Simulation summary

Zr2CB (P4/mmm) by GGA-PBEsol → formation energy -0.65 eV/atom
Nb₂Se₃Te, 2D sheet by DFT-LDA (remark: doubtful: it includes the strain energy of another functional's geometry) → formation energy -0.70 eV/atom